{"formula": "Al4P3As", "sg": "P-4m2, tetragonal", "xc": "GFN1-xTB (tight binding)", "remark": "without LO-TO splitting", "top optical phonon [cm⁻¹]": 420}